Calculated properties

MACE-MPA-0 (machine-learned potential) predicts that monoclinic ordered Ta₀.₅Nb₀.₅P (No. 8) has a bulk modulus of 193 GPa.

GFN1-xTB (tight binding) gives wurtzite AlP (P63mc) a bulk modulus of 69 GPa. Experimentally, AlP (F-43m) has a bulk modulus of 95 GPa.

EAM (force field) predicts that NiAg (R-3m) has a bulk modulus of 127 GPa.

DFT (LDA) predicts that SnGe (Fm-3m) has a bulk modulus of 71 GPa.